Simulation summary

Heusler FeCo2Ge in Fm-3m, No. 225 by rMS-RPBEl (remark: doubtful: the average over energy may be far from the value at the Fermi level itself, and can even change the other way) => DOS near E_F (about ±0.4 eV) 0.596 states/eV per atom, degree of spin polarisation around E_F -46.75 %